Formula & Symmetry & Theory & Shear elastic modulus [GPa] & Young's modulus of elasticity [GPa] & ν & D_calc [g/cm3] & Bulk modulus [GPa] & Universal anisotropy index A^U \\
\hline
Sb3TeSe3 & I-43m & r2SCAN+rVV10 & 11.5 & 30.8 & 0.34 & 5.93 & 31.6 & 0.68 \\